DFT results

Task: estimate the PET-OMAD-S (machine-learned potential) result for Hf2ZrMoN4 [P3m1, trigonal].
Answer: formation energy -1.28 eV/atom

Q: What does DFT (PBEsol) give for ScYAlN3 [I4mm, tetragonal]?
A: The formation energy is -1.56 eV/atom.

Task: estimate the WC result for NiCu7 [Cmmm, orthorhombic] (remark: doubtful: it includes the strain energy of another functional's geometry).
Answer: formation energy 0.01 eV/atom

Q: What does DFT (PBEsol) give for Pb2ZrTiO6 (lead zirconate titanate 50/50) [Amm2, orthorhombic]?
A: The formation energy is -2.49 eV/atom.

Q: What does DFT (LDA) give for Pb2SbVO6 [Amm2, orthorhombic] (remark: doubtful: it includes the strain energy of another functional's geometry)?
A: The formation energy is -1.83 eV/atom.

Task: estimate the LAK result for Co3NiSi4 [R3, rhombohedral] (remark: doubtful: it includes the strain energy of another functional's geometry).
Answer: formation energy -0.27 eV/atom

Q: What does DFT (PBEsol) give for Li2Au3F6 [C2/m, monoclinic] (remark: doubtful: it relaxed to a cell whose proportions differ from the given one's by over 8%)?
A: The formation energy is -1.32 eV/atom.

Task: estimate the PET-OMat-S (machine-learned potential) result for Ga3P2As [P3m1, trigonal].
Answer: formation energy -0.38 eV/atom

Q: What does PBE+U give for Tl2MnC2O6 [R-3, rhombohedral]?
A: The formation energy is -1.74 eV/atom.

Task: estimate the DFT (PBE) result for Nb2Cr2Ni2C [I-4m2].
Answer: formation energy -0.09 eV/atom

Task: estimate the MACE-MPA-0 (machine-learned potential) result for CdZnGeO4 [Imma, orthorhombic].
Answer: formation energy -1.56 eV/atom

Task: estimate the DFT (r2SCAN) result for ZrGeSi2O8 [P3m1, trigonal].
Answer: formation energy -2.77 eV/atom

Q: What does DFT (r2SCAN) give for BaLaFe2O6 [Fm-3m, cubic] (remark: doubtful)?
A: The formation energy is -2.47 eV/atom.

Q: What does PET-OMat-S (machine-learned potential) give for Nb3VS8 [Pmm2] (remark: doubtful: it includes the strain energy of another functional's geometry)?
A: The formation energy is -0.95 eV/atom.

Task: estimate the DFT (PBE) result for HfMo2N3 [P-3m1, trigonal].
Answer: formation energy -0.66 eV/atom

Q: What does DFT (PBE) give for In2PAs [C2, monoclinic]?
A: The formation energy is -0.24 eV/atom.

Task: estimate the rVV10 result for TiMo2TaSe8 [Pmm2, orthorhombic].
Answer: formation energy -0.68 eV/atom

Task: estimate the MS2 result for purple plague (AuAl2) [Fm-3m].
Answer: formation energy -0.44 eV/atom
Experiment gives it a formation enthalpy of -30.2 kcal/mol (298 K).

Q: What does DFT (PBEsol) give for Ba2LaAg5S6 [C2/m, monoclinic]?
A: The formation energy is -1.09 eV/atom.

Q: What does DFT (r2SCAN) give for TiNbGe2 [Cmmm, orthorhombic]?
A: The formation energy is -0.36 eV/atom.

Q: What does DFT (PBE) give for Sn3Se4Te2 [P-3m1, trigonal] (remark: doubtful: it includes the strain energy of another functional's geometry)?
A: The formation energy is -0.20 eV/atom.

Q: What does optB88-vdW give for TaPt2Si3 [Pmc2_1, orthorhombic] (remark: doubtful: it includes the strain energy of another functional's geometry)?
A: The formation energy is -0.51 eV/atom.

Task: estimate the r2SCAN+rVV10 result for Co7FeNi8 [Fmmm, orthorhombic] (remark: doubtful: it includes the strain energy of another functional's geometry).
Answer: formation energy -0.04 eV/atom

Q: What does SevenNet-l3i5 (machine-learned potential) give for Zr4PdPt3Si4 [Pm, monoclinic]?
A: The formation energy is -1.13 eV/atom.